| formula | symmetry | system | functional | remark | result |
|---|---|---|---|---|---|
| PtSeTe | P3m1 | Sb substituting for Pt, 25% Sb | DFT (PBEsol) | - | a-axis lattice constant 3.961 angstrom; cell parameter along the c axis 5.121 angstrom; mean dopant–neighbour distance over the 6 closest atoms 2.849 angstrom; relative change in volume per atom 6.396 % |
| CdZn3Te4 | Pm | Al substituting for Zn (site 3 of 3), 16.7% Al | DFT (r2SCAN) | - | a-axis lattice constant 7.126 angstrom; length of lattice vector b 4.400 angstrom; cell parameter along the c axis 7.828 angstrom; mean dopant–neighbour distance over the 4 closest atoms 2.708 angstrom; relative change in volume per atom 1.684 % |
| β-N₄Si₃ | - | C-on-N substitution (site 1 of 2), 1 out of 16 | DFT (PBEsol) | - | a-axis lattice constant 7.690 angstrom; cell parameter along the c axis 2.905 angstrom; mean dopant–neighbour distance over the 3 closest atoms 1.815 angstrom; relative change in volume per atom 1.448 % |
| Li₃Zn | No. 225 | - | DFT (r2SCAN) | doubtful | a-axis lattice constant 6.350 angstrom |
| ordered In₀.₂₅Al₀.₇₅As | No. 8 | - | DFT (PBEsol) | - | a-axis lattice constant 15.13 angstrom; length of lattice vector b 4.075 angstrom; cell parameter along the c axis 7.048 angstrom; mass per unit volume 4.276 g/cm3; nearest-neighbor distance averaged over all atoms 2.474 angstrom; lattice angle β of the conventional cell 117.7 ° |
| ordered W₀.₅Mo₀.₅Si₂ | No. 3 | - | DFT (PBE) | - | a-axis lattice constant 4.612 angstrom; length of lattice vector b 6.628 angstrom; cell parameter along the c axis 7.994 angstrom |
| ordered In₀.₅Ga₀.₅AlO₃ | No. 146 | - | DFT (PBE) | - | a-axis lattice constant 5.083 angstrom; cell parameter along the c axis 13.58 angstrom |
| AgBa₂Si₃ | No. 70 | Ga-on-Si substitution (site 2 of 2), 1 out of 12 | DFT (PBE) | - | a-axis lattice constant 8.678 angstrom; length of lattice vector b 15.05 angstrom; cell parameter along the c axis 19.85 angstrom; mean dopant–neighbour distance over the 3 closest atoms 2.511 angstrom; relative change in volume per atom 0.870 % |
| ordered In₀.₅GaAl₀.₅O₃ | No. 146 | Pb-on-In substitution, 1 out of 4 | DFT (PBE) | - | a-axis lattice constant 5.151 angstrom; cell parameter along the c axis 13.81 angstrom; mean dopant–neighbour distance over the 6 closest atoms 2.342 angstrom; relative change in volume per atom 1.392 % |
| ordered ScGa₀.₅Al₀.₅O₃ | No. 146 | - | DFT (LDA) | - | a-axis lattice constant 5.061 angstrom; cell parameter along the c axis 13.61 angstrom |
| rhombohedral AlLaO₃ | - | Zr-on-La substitution, 1 out of 8 | DFT (PBEsol) | - | a-axis lattice constant 5.338 angstrom; cell parameter along the c axis 13.08 angstrom; mean dopant–neighbour distance over the 12 closest atoms 2.606 angstrom; relative change in volume per atom -0.311 % |
| MnS | No. 166 | - | DFT (PBEsol) | - | a-axis lattice constant 3.573 angstrom; cell parameter along the c axis 8.651 angstrom |
| ordered In₀.₅Ga₀.₂₅Al₀.₂₅As | No. 25 | - | DFT (PBEsol) | - | a-axis lattice constant 4.153 angstrom; length of lattice vector b 4.158 angstrom; cell parameter along the c axis 11.77 angstrom |
| O₃SnZn | No. 12 | Bi-on-Zn substitution, 1 out of 6 | DFT (PBE) | - | a-axis lattice constant 12.02 angstrom; length of lattice vector b 3.275 angstrom; cell parameter along the c axis 8.043 angstrom; mean dopant–neighbour distance over the 4 closest atoms 2.276 angstrom; relative change in volume per atom 2.064 % |
| IrCo2Ag | Pmmm | - | DFT (PBEsol) | - | a-axis lattice constant 2.646 angstrom; length of lattice vector b 3.624 angstrom; cell parameter along the c axis 5.459 angstrom; mass per unit volume 13.26 g/cm3; nearest-neighbor distance averaged over all atoms 2.504 angstrom; shortest nearest-neighbor distance 2.411 angstrom |
| Mo | No. 229 | substitutional Hf, 1 out of 32 | DFT (PBE) | - | a-axis lattice constant 3.169 angstrom; mean dopant–neighbour distance over the 8 closest atoms 2.798 angstrom; relative change in volume per atom 0.906 % |